Simulation summary

According to PBE0, tetragonal Ba4OF6 (P42/nmc) has a calculated lowest direct bandgap of 5.82 eV, a volumetric mass density of 4.76 g/cc and a decomposition energy (negative if stable) of 13 meV/atom.